First-principles data

Crystal  Space group  Functional  Reflectance trough wavelength [nm]  R_min at the reflectivity dip [%]
PtAsS₄  C2/m, monoclinic  r2SCAN+rVV10  650  30